Computed values

| crystal | symmetry | method | result |
|---|---|---|---|
| Nb₂Mo₂S₇Se | No. 8 | r2SCAN+D3(BJ) | crystallographic density Dx 4.972 g cm⁻³; average nearest-neighbor distance 2.428 angstrom; lattice parameter a 25.09 angstrom; lattice parameter b 3.276 angstrom; unit-cell edge length c 5.678 angstrom; angle β between the conventional lattice vectors a and c 102.9 deg |
| In₄SbAs₃Sn₄S₄ | No. 160 | DFT-r2SCAN | crystallographic density Dx 5.164 g cm⁻³; average nearest-neighbor distance 2.660 angstrom; lattice parameter a 9.389 angstrom; unit-cell edge length c 17.80 angstrom; mean interatomic distance between antimony and its 4 nearest neighbouring atoms 2.878 angstrom; mean interatomic distance between arsenic and its 4 nearest neighbouring atoms 2.749 angstrom |
| Ca₂SnSiO₆ | No. 12 | DFT-HSE06 | crystallographic density Dx 4.994 g cm⁻³; average nearest-neighbor distance 1.984 angstrom; lattice parameter a 10.10 angstrom; lattice parameter b 2.968 angstrom; unit-cell edge length c 7.166 angstrom; angle β between the conventional lattice vectors a and c 91.29 deg |
| Cd2Ga8P8SeS | Pm | DFT-HSE06 | crystallographic density Dx 4.416 g cm⁻³; average nearest-neighbor distance 2.383 angstrom; lattice parameter a 6.757 angstrom; lattice parameter b 3.903 angstrom; unit-cell edge length c 16.43 angstrom; angle β between the conventional lattice vectors a and c 97.87 deg |
| Cd₅STeSe₃ | No. 8 | DFT-r2SCAN | crystallographic density Dx 6.744 g cm⁻³; average nearest-neighbor distance 2.758 angstrom; lattice parameter a 13.47 angstrom; lattice parameter b 4.043 angstrom; unit-cell edge length c 9.977 angstrom; angle β between the conventional lattice vectors a and c 119.7 deg |
| Cu₂PtNiAl₄ intermetallic | No. 123 | DFT-r2SCAN | crystallographic density Dx 7.829 g cm⁻³; average nearest-neighbor distance 2.532 angstrom; lattice parameter a 5.893 angstrom; unit-cell edge length c 2.985 angstrom; mean interatomic distance between platinum and its 8 nearest neighbouring atoms 2.627 angstrom; mean interatomic distance between copper and its 8 nearest neighbouring atoms 2.564 angstrom |
| Hf4Zr8AgAu3 | I4/mmm | DFT-r2SCAN | crystallographic density Dx 10.46 g cm⁻³; average nearest-neighbor distance 3.028 angstrom; lattice parameter a 6.421 angstrom; unit-cell edge length c 16.50 angstrom; mean interatomic distance between silver and its 12 nearest neighbouring atoms 3.072 angstrom; mean interatomic distance between gold and its 12 nearest neighbouring atoms 3.066 angstrom |
| CsRbLiSb | P21/m | DFT-r2SCAN | crystallographic density Dx 3.479 g cm⁻³; average nearest-neighbor distance 3.241 angstrom; lattice parameter a 6.822 angstrom; lattice parameter b 6.572 angstrom; unit-cell edge length c 7.649 angstrom; angle β between the conventional lattice vectors a and c 104.9 deg |
| titanium niobium sulfide Ti₃NbS₈ | No. 164 | r2SCAN+D3(BJ) | crystallographic density Dx 3.586 g cm⁻³; average nearest-neighbor distance 2.423 angstrom; lattice parameter a 6.781 angstrom; unit-cell edge length c 5.733 angstrom; mean interatomic distance between titanium and its 6 nearest neighbouring atoms 2.422 angstrom; mean interatomic distance between niobium and its 6 nearest neighbouring atoms 2.452 angstrom |
| MgZrSc₅Sn intermetallic | No. 38 | DFT-r2SCAN | crystallographic density Dx 4.108 g cm⁻³; average nearest-neighbor distance 3.155 angstrom; lattice parameter a 5.196 angstrom; lattice parameter b 6.431 angstrom; unit-cell edge length c 11.11 angstrom; mean interatomic distance between zirconium and its 12 nearest neighbouring atoms 3.193 angstrom |
| Hf2ZrNi3Ga3 | Amm2 | DFT-r2SCAN | crystallographic density Dx 10.09 g cm⁻³; average nearest-neighbor distance 2.550 angstrom; lattice parameter a 3.396 angstrom; lattice parameter b 11.86 angstrom; unit-cell edge length c 6.811 angstrom; mean interatomic distance between hafnium and its 11 nearest neighbouring atoms 2.816 angstrom |
| Y₂NBr₃ | No. 12 | DFT-r2SCAN | crystallographic density Dx 4.450 g cm⁻³; average nearest-neighbor distance 2.587 angstrom; lattice parameter a 17.58 angstrom; lattice parameter b 3.865 angstrom; unit-cell edge length c 11.35 angstrom; angle β between the conventional lattice vectors a and c 123.4 deg |
| Mg3ZnSe4 | I-42m | DFT-PBEsol | crystallographic density Dx 3.745 g cm⁻³; average nearest-neighbor distance 2.496 angstrom; lattice parameter a 5.866 angstrom; unit-cell edge length c 11.71 angstrom; mean interatomic distance between magnesium and its 4 nearest neighbouring atoms 2.567 angstrom |
| HfFeNi₄ intermetallic | No. 160 | DFT-r2SCAN | crystallographic density Dx 10.45 g cm⁻³; average nearest-neighbor distance 2.445 angstrom; lattice parameter a 4.786 angstrom; unit-cell edge length c 11.27 angstrom; mean interatomic distance between iron and its 6 nearest neighbouring atoms 2.332 angstrom; mean interatomic distance between nickel and its 6 nearest neighbouring atoms 2.462 angstrom |
| hafnium titanium zirconium oxide HfTi₅Zr₂O₂ | No. 139 | DFT-r2SCAN | crystallographic density Dx 6.646 g cm⁻³; average nearest-neighbor distance 2.316 angstrom; lattice parameter a 6.025 angstrom; unit-cell edge length c 8.704 angstrom; mean interatomic distance between hafnium and its 2 nearest neighbouring atoms 2.219 angstrom; mean interatomic distance between titanium and its 2 nearest neighbouring atoms 2.131 angstrom |
| Ca3MgSO3 | Amm2 | DFT-r2SCAN | crystallographic density Dx 3.108 g cm⁻³; average nearest-neighbor distance 2.360 angstrom; lattice parameter a 3.409 angstrom; lattice parameter b 10.20 angstrom; unit-cell edge length c 6.900 angstrom; mean interatomic distance between oxygen and its 6 nearest neighbouring atoms 2.434 angstrom |
| Ir₄Ru₅ intermetallic | No. 139 | DFT-PBEsol | crystallographic density Dx 17.23 g cm⁻³; average nearest-neighbor distance 2.666 angstrom; lattice parameter a 8.047 angstrom; unit-cell edge length c 3.794 angstrom; mean interatomic distance between ruthenium and its 12 nearest neighbouring atoms 2.680 angstrom |
| V4W4Sn | Imm2 | DFT-r2SCAN | crystallographic density Dx 12.74 g cm⁻³; average nearest-neighbor distance 2.611 angstrom; lattice parameter a 3.145 angstrom; lattice parameter b 9.333 angstrom; unit-cell edge length c 9.393 angstrom; mean interatomic distance between vanadium and its 2 nearest neighbouring atoms 2.594 angstrom |
| Hf₂ZrPdNiCuAl₃ | No. 6 | DFT-r2SCAN | crystallographic density Dx 8.523 g cm⁻³; average nearest-neighbor distance 2.584 angstrom; lattice parameter a 6.584 angstrom; lattice parameter b 3.905 angstrom; unit-cell edge length c 6.616 angstrom; angle β between the conventional lattice vectors a and c 119.8 deg |
| Co8B3C | C2/m | DFT-r2SCAN | crystallographic density Dx 7.861 g cm⁻³; average nearest-neighbor distance 1.916 angstrom; lattice parameter a 7.713 angstrom; lattice parameter b 6.064 angstrom; unit-cell edge length c 5.908 angstrom; angle β between the conventional lattice vectors a and c 127.9 deg |
| BaHCl2 | P2/m | DFT-r2SCAN | crystallographic density Dx 3.478 g cm⁻³; average nearest-neighbor distance 2.449 angstrom; lattice parameter a 5.183 angstrom; lattice parameter b 5.226 angstrom; unit-cell edge length c 7.377 angstrom; angle β between the conventional lattice vectors a and c 90.70 deg |
| Cs₂VF₂Br₄ | No. 139 | DFT-HSE06 | crystallographic density Dx 3.590 g cm⁻³; average nearest-neighbor distance 2.546 angstrom; lattice parameter a 7.824 angstrom; unit-cell edge length c 10.19 angstrom; mean interatomic distance between cesium and its 12 nearest neighbouring atoms 3.842 angstrom |
| HfScZr₆Sb₄P₄ | No. 8 | DFT-r2SCAN | crystallographic density Dx 6.749 g cm⁻³; average nearest-neighbor distance 2.689 angstrom; lattice parameter a 27.47 angstrom; lattice parameter b 3.836 angstrom; unit-cell edge length c 6.651 angstrom; angle β between the conventional lattice vectors a and c 104.0 deg |
| HfZr₅C₄N₂ | No. 12 | DFT-r2SCAN | crystallographic density Dx 7.767 g cm⁻³; average nearest-neighbor distance 2.311 angstrom; lattice parameter a 17.12 angstrom; lattice parameter b 3.296 angstrom; unit-cell edge length c 5.711 angstrom; angle β between the conventional lattice vectors a and c 109.5 deg |